Calculated properties

the RPA on a reaction (on r2SCAN's orbitals) predicts that wurtzite GaAs has an energy required to release solid arsenic (RPA) of 0.86 eV per As atom.